Simulation summary

When the cleavage of the Si–N bond of the silicon nitride cluster model SiF3-NHSiH3 by H3PO4 in aqueous solution (6 further explicit waters, etchant at 1 mol/L, associative path) is calculated with ωB97M-V/SMD//B3LYP-D4 (remark: this method missed its lab check), the electronic energy of the reactant complex relative to the isolated reactants is -27.8 kJ mol⁻¹, the ΔE_elec of TS1 (Si-O formation) vs. separated reactants is -27.3 kJ mol⁻¹, the electronic energy of adduct IM1 with respect to the separated reactants is -67.7 kJ mol⁻¹, the second-step (H transfer) transition-state electronic energy relative to the reactants at infinite separation is -45.1 kJ mol⁻¹, the electronic energy ΔE of intermediate 2 (adduct) referenced to the free reactants is -77.0 kJ mol⁻¹ and the electronic energy of the third transition state (formation of the Si–O bond) with respect to the isolated reactants is -62.1 kJ mol⁻¹.
We ran ωB97M-V/SMD//B3LYP-D4 on acid hydrolysis of the Ga–N bond in the GaN cluster model Ga(OH)F(H2O)-NHGa(OH)2(H2O) by aqueous H3O⁺ (3 further explicit waters, etchant at 1 mol/L, hydrolysis) (remark: this method missed its lab check; includes the metal's uptake of water; the metal may hold too few waters; forms with a further bridge, which can be much lower, were left out) and found that its electronic energy of the reactant complex relative to the isolated reactants is -117.3 kJ mol⁻¹, its electronic energy of the transition state relative to the separated reactants (Ga-N breaks and H transfer) is -26.3 kJ/mol and its electronic energy of the post-reactive complex measured from the reactants at infinite separation is -126.2 kJ mol⁻¹.
We ran ωB97M-V/SMD//B3LYP-D4 on the OH⁻-induced splitting of the Si–N bond of the water-solvated silicon nitride cluster Si(NH2)3-NH2 (6 further explicit waters, etchant at 1 mol/L, associative path) (remark: this method missed its lab check) and found that its electronic energy of the reactant complex relative to the isolated reactants is -41.7 kJ mol⁻¹, its ΔE_elec of TS1 (Si-O formation) vs. separated reactants is -7.4 kJ mol⁻¹, its electronic energy of adduct IM1 with respect to the separated reactants is -46.1 kJ mol⁻¹, its second-step (H transfer) transition-state electronic energy relative to the reactants at infinite separation is -32.4 kJ mol⁻¹, its electronic energy ΔE of intermediate 2 (adduct) referenced to the free reactants is -65.8 kJ mol⁻¹ and its electronic energy change from the isolated reactants to intermediate 3 (adduct) is -67.4 kJ mol⁻¹.
We ran ωB97M-V/SMD//B3LYP-D4 on the aqueous reaction in which H2SO5 oxidizes Si(OH)3-H at its Si–H bond (3 further explicit waters, etchant at 1 mol/L, its parts already together, multistep oxidation) (remark: this method missed its lab check) and found that its electronic energy of the reactant complex relative to the isolated reactants is -42.7 kJ mol⁻¹, its electronic energy of the first saddle point (Si–O bond making with 2 H transfers) relative to the separated-reactant asymptote is 11.5 kJ mol⁻¹, its electronic energy change on forming the intermediate adduct from the isolated reactants is -4.8 kJ mol⁻¹, its electronic energy of the second transition state relative to the separated reactants (H-O forms, Si-H breaks, O-O breaks and 2 H transfers) is 51.7 kJ/mol and its electronic energy of the post-reactive complex measured from the reactants at infinite separation is -506.8 kJ mol⁻¹.
When the wet-etch step in which H3PO4(aq) and H3O⁺(aq) together cleave the Si-O bond of Si(OH)3-OB(OH)2 (model cluster for borosilicate glass) (3 further explicit waters, etchant at 1 mol/L, its parts already together, associative path) is calculated with ωB97M-V/SMD//B3LYP-D4 (remark: this method missed its lab check), the electronic energy of the reactant complex relative to the isolated reactants is -49.6 kJ mol⁻¹, the ΔE_elec of TS1 (Si-O formation) vs. separated reactants is -24.7 kJ mol⁻¹, the electronic energy of adduct IM1 with respect to the separated reactants is -37.5 kJ mol⁻¹, the second-step (H transfer) transition-state electronic energy relative to the reactants at infinite separation is -23.0 kJ mol⁻¹, the electronic energy ΔE of intermediate 2 (adduct) referenced to the free reactants is -33.4 kJ mol⁻¹ and the ΔE_el of the Si–O bond-breaking transition state TS3 vs. separated reactants is -27.3 kJ mol⁻¹.
When the aqueous Zn–Se oxidation reaction between H2O2 and the Zn(OH)(H2O)2–SeH molecular cluster model of ZnSe (3 further explicit waters, etchant at 1 mol/L, multistep oxidation) is calculated with ωB97M-V/SMD//B3LYP-D4 (remark: this method missed its lab check; includes the metal's uptake of water; the metal may hold too few waters), the electronic energy of the reactant complex relative to the isolated reactants is -82.8 kJ mol⁻¹, the ΔE_elec of TS1 (Zn-O formation) vs. separated reactants is -31.6 kJ mol⁻¹, the E_el(intermediate) − E_el(separated reactants) with the bond intact and a new non-H2O ligand on the metal is -70.6 kJ mol⁻¹ and the electronic energy of the post-reactive complex measured from the reactants at infinite separation is -228.4 kJ mol⁻¹.
When the aqueous cleavage of the Si-O bond of Si(CH3)3-OH (a cluster model of a low-k organosilicate) by OH⁻ (3 further explicit waters, etchant at 1 mol/L, associative path) is calculated with ωB97M-V/SMD//B3LYP-D4 (remark: this method missed its lab check), the electronic energy of the reactant complex relative to the isolated reactants is -55.4 kJ mol⁻¹, the ΔE_elec of TS1 (Si-O formation) vs. separated reactants is 8.5 kJ mol⁻¹, the electronic energy change on forming the intermediate adduct from the isolated reactants is -0.8 kJ mol⁻¹, the ΔE(TS2, Si–O cleavage) relative to separated reactants is 6.3 kJ mol⁻¹ and the electronic energy of the post-reactive complex measured from the reactants at infinite separation is -54.6 kJ mol⁻¹.
We ran ωB97M-V/SMD//B3LYP-D4 on the reaction of the F⁻ anion with the silicon nitride model compound Si(NH2)3-NH2 to break the Si–N bond under aqueous conditions (2 further explicit waters, etchant at 1 mol/L, associative path) (remark: this method missed its lab check) and found that its electronic energy of the reactant complex relative to the isolated reactants is -33.3 kJ mol⁻¹, its ΔE_elec of TS1 (Si-F formation) vs. separated reactants is 1.3 kJ mol⁻¹, its electronic energy of adduct IM1 with respect to the separated reactants is -23.4 kJ mol⁻¹, its second-step (H transfer) transition-state electronic energy relative to the reactants at infinite separation is -14.1 kJ mol⁻¹, its electronic energy ΔE of intermediate 2 (adduct) referenced to the free reactants is -31.7 kJ mol⁻¹ and its ΔE_el of the Si–N bond-breaking transition state TS3 vs. separated reactants is 1.6 kJ mol⁻¹.
We ran ωB97M-V/SMD//B3LYP-D4 on the aqueous oxidation of the Si-Sb bond of SiH2(OH)-SbH2 (a cluster model of antimony-doped silicon) by ClO⁻ (3 further explicit waters, etchant at 1 mol/L, one-step oxidation) (remark: this method missed its lab check) and found that its electronic energy of the reactant complex relative to the isolated reactants is -43.5 kJ mol⁻¹, its electronic energy of the transition state relative to the separated reactants (Si-O forms, Sb-O forms, Si-Sb breaks and O-Cl breaks) is -28.3 kJ/mol and its electronic energy of the post-reactive complex measured from the reactants at infinite separation is -462.9 kJ mol⁻¹.
When the aqueous cleavage of the Si-Si bond of SiH(OSiH3)2-SiH3 (a cluster model of silicon's native oxide) by F⁻ with NH4⁺ (3 further explicit waters, etchant at 1 mol/L, its parts already together, associative path) is calculated with ωB97M-V/SMD//B3LYP-D4 (remark: this method missed its lab check), the electronic energy of the reactant complex relative to the isolated reactants is -42.4 kJ mol⁻¹, the ΔE_elec of TS1 (Si-F formation) vs. separated reactants is -31.6 kJ mol⁻¹, the electronic energy of adduct IM1 with respect to the separated reactants is -51.4 kJ mol⁻¹, the E_el(TS2, Si–Si breaking) − E_el(separated reactants) is -12.5 kJ mol⁻¹, the electronic energy of the post-cleavage intermediate Int2 (new ligand on the central atom) relative to the separated-reactant asymptote is -25.6 kJ mol⁻¹ and the ΔE(TS3) vs. separated reactants (2 H transfers) is 4.7 kJ mol⁻¹.
We ran ωB97M-V/SMD//B3LYP-D4 on the aqueous cleavage of the Si-O bond of Si(OSiH3)2(O⁻)-OSiH3 (a cluster model of SiO2 in an alkali) by acid hydrolysis with H3O⁺ (3 further explicit waters, etchant at 1 mol/L, associative path) (remark: this method missed its lab check) and found that its electronic energy of the reactant complex relative to the isolated reactants is -118.7 kJ mol⁻¹, its ΔE_elec of TS1 (Si-O formation) vs. separated reactants is -90.4 kJ mol⁻¹, its electronic energy of adduct IM1 with respect to the separated reactants is -94.1 kJ mol⁻¹, its second-step (H transfer) transition-state electronic energy relative to the reactants at infinite separation is -64.0 kJ mol⁻¹, its electronic energy ΔE of intermediate 2 (adduct) referenced to the free reactants is -72.8 kJ mol⁻¹ and its electronic energy ΔE of the third TS (transfer of H) measured from the isolated reactants is -67.4 kJ mol⁻¹.
We ran ωB97M-V/SMD//B3LYP-D4 on Si(SiH3)2F-SiH3 + HF2⁻ + NH4⁺ (aqueous Si–Si cleavage, Si cluster model) (3 further explicit waters, etchant at 1 mol/L, its parts already together, associative path) (remark: this method missed its lab check) and found that its electronic energy of the reactant complex relative to the isolated reactants is -48.4 kJ mol⁻¹, its electronic energy change on forming the intermediate adduct from the isolated reactants is -41.9 kJ mol⁻¹, its relative electronic energy of TS2 (Si-Si breaking and 2 H transfers) vs. separated reactants is 34.4 kJ mol⁻¹ and its electronic energy of the post-reactive complex measured from the reactants at infinite separation is -152.6 kJ mol⁻¹.